Computed values

formula  space group  case  functional  result
Ce2SiGe  Pmn21  (100) surface, 3.9 Å film  DFT-LDA  workfunction 3.02 eV
hafnium titanium oxide HfTiO₄  #13  (001)-oriented surface, 7.7 Å film  r2SCAN meta-GGA  ionization energy 6.30 eV